formula; space group; case; method; result; measured
BaPbSn2O6; No. 38; -; DFT (PBE); "density 7.831 g/cm³; mean distance to the nearest neighbour 2.183 Å; lattice constant a 8.297 Å; lattice constant b 5.867 Å; lattice constant c 5.906 Å; mean distance from the Sn site to its 6 nearest neighbours 2.082 Å"; -
Tl2TeCl6; No. 225; ε_biax = -0.75% in the (001) plane; DFT-LDA; "density 5.475 g/cm³; mean distance to the nearest neighbour 2.704 Å; shortest distance from Te to its first shell of neighbours 2.502 Å; longest distance from Te to its first shell of neighbours 2.509 Å; strain normal to the (001) plane 0.837 %"; -
zirconium ditelluride; No. 164; -; PBE+D3(BJ); "density 6.761 g/cm³; mean distance to the nearest neighbour 2.887 Å; lattice constant a 3.876 Å; lattice constant c 6.541 Å; mean distance from the Zr site to its 6 nearest neighbours 2.887 Å"; density = 6.38 g/cm³, a = 3.95 Å (CdI2 type)
AsSb3Se3Te3; No. 8; -; PBE+D3(BJ); "density 6.368 g/cm³; mean distance to the nearest neighbour 2.815 Å; lattice constant a 19.19 Å; lattice constant b 4.089 Å; lattice constant c 7.099 Å; β of the conventional cell 97.17 °"; -
PbSnMgS3; No. 107; -; DFT (PBEsol); "density 5.394 g/cm³; mean distance to the nearest neighbour 2.597 Å; lattice constant a 4.023 Å; lattice constant c 16.98 Å; mean distance from the Mg site to its 6 nearest neighbours 2.732 Å"; -
Ga3AlAs3Bi; Pm; -; DFT (PBEsol); "density 5.593 g/cm³; mean distance to the nearest neighbour 2.489 Å; lattice constant a 7.155 Å; lattice constant b 4.113 Å; lattice constant c 7.165 Å; β of the conventional cell 109.4 °"; -
NbWO5; No. 107; -; DFT (PBEsol); "density 4.622 g/cm³; mean distance to the nearest neighbour 1.873 Å; lattice constant a 5.241 Å; lattice constant c 9.330 Å; mean distance from the Nb site to its 5 nearest neighbours 1.929 Å"; -
Co3NiSiPb; No. 156; -; DFT (PBEsol); "density 10.21 g/cm³; mean distance to the nearest neighbour 2.346 Å; lattice constant a 3.935 Å; lattice constant c 5.707 Å; mean distance from the Pb site to its 11 nearest neighbours 2.769 Å"; -
chalcopyrite CuTlSe2; -; -; r2SCAN meta-GGA; "density 6.875 g/cm³; mean distance to the nearest neighbour 2.488 Å; lattice constant a 5.892 Å; lattice constant c 11.85 Å; mean distance from the Tl site to its 4 nearest neighbours 2.721 Å"; density = 7.11 g/cm³ (chalcopyrite, low-temperature form), a = 5.844, c = 11.65 Å (chalcopyrite, L.T., 298 K)
ordered Ca0.5Sr0.5SnO3; No. 38; -; DFT (PBEsol); "density 5.737 g/cm³; mean distance to the nearest neighbour 2.124 Å; lattice constant a 8.087 Å; lattice constant b 5.712 Å; lattice constant c 5.779 Å; mean distance from the Sn site to its 6 nearest neighbours 2.032 Å"; -
BaSrTi2O6; Fm-3m; +2.4% biaxial strain in the (001) plane; DFT (PBEsol); "density 5.482 g/cm³; mean distance to the nearest neighbour 2.142 Å; shortest distance from Ba to its first shell of neighbours 2.798 Å; longest distance from Ba to its first shell of neighbours 2.851 Å; strain normal to the (001) plane -1.455 %"; -
Ru7Ir3; No. 187; -; DFT (PBEsol); "density 15.71 g/cm³; mean distance to the nearest neighbour 2.638 Å; lattice constant a 2.704 Å; lattice constant c 21.44 Å; mean distance from the Ir site to its 12 nearest neighbours 2.702 Å"; -
Ca4CI4; I4/mmm; -; r2SCAN meta-GGA; "density 4.205 g/cm³; mean distance to the nearest neighbour 2.946 Å; lattice constant a 5.422 Å; lattice constant c 18.26 Å; mean distance from the I site to its first shell of neighbours 3.536 Å"; -
Au3Ge; Fm-3m; -; r2SCAN meta-GGA; "density 15.42 g/cm³; mean distance to the nearest neighbour 2.852 Å; lattice constant a 6.587 Å; mean distance from the Ge site to its 8 nearest neighbours 2.852 Å"; -
ordered In0.5Ga0.25Al0.25N; No. 156; P3m1 atomic arrangement with 30% mixed pairs; DFT (PBEsol); "density 6.034 g/cm³; mean distance to the nearest neighbour 1.981 Å; lattice constant a 3.332 Å; lattice constant c 21.89 Å"; -
Pb2TeS; Fmmm; -; r2SCAN meta-GGA; "density 8.174 g/cm³; mean distance to the nearest neighbour 3.082 Å; lattice constant a 7.774 Å; lattice constant b 10.56 Å; lattice constant c 11.37 Å; mean distance from the Pb site to its first shell of neighbours 3.394 Å"; -